First-principles data

At the r2SCAN level, rhombohedral Na5Li3Cl8 (R-3m) shows a mean Bader atomic volume of sodium of 8.8 Å^3, a mean Bader atomic volume of lithium of 3.9 Å^3 and a mean Bader atomic volume of chlorine of 33.2 Å^3. According to r2SCAN, orthorhombic La6Ag5Sn (Immm) has a mean Bader atomic volume of lanthanum of 25.1 Å^3, a mean Bader atomic volume of silver of 30.6 Å^3 and a mean Bader atomic volume of tin of 36.9 Å^3. At the r2SCAN level, monoclinic Y2CuSi2 (C2/m) shows a mean Bader atomic volume of yttrium of 16.2 Å^3, a mean Bader atomic volume of copper of 16.4 Å^3 and a mean Bader atomic volume of silicon of 24.0 Å^3. At the r2SCAN level, tetragonal Ti5Ru4Ir (P4/mmm) shows a mean Bader atomic volume of titanium of 9.0 Å^3, a mean Bader atomic volume of ruthenium of 19.6 Å^3 and a mean Bader atomic volume of iridium of 21.1 Å^3. According to r2SCAN+rVV10, low-temperature trithallium lead pentabromide has a mean Bader atomic volume of thallium of 30.1 Å^3, a mean Bader atomic volume of lead of 25.1 Å^3 and a mean Bader atomic volume of bromine of 35.0 Å^3. At the r2SCAN+rVV10 level, rhombohedral MgHg3Br8 (R-3m) shows a mean Bader atomic volume of magnesium of 6.1 Å^3, a mean Bader atomic volume of mercury of 20.7 Å^3 and a mean Bader atomic volume of bromine of 34.6 Å^3. According to r2SCAN, Ba3SrP2N6 (P-3m1) has a mean Bader atomic volume of barium of 27.0 Å^3, a mean Bader atomic volume of strontium of 16.3 Å^3, a mean Bader atomic volume of phosphorus of 7.1 Å^3 and a mean Bader atomic volume of nitrogen of 20.2 Å^3. At the r2SCAN level, tetragonal MgCu4P3 (P4/mmm) shows a mean Bader atomic volume of magnesium of 6.2 Å^3, a mean Bader atomic volume of copper of 12.4 Å^3 and a mean Bader atomic volume of phosphorus of 19.0 Å^3.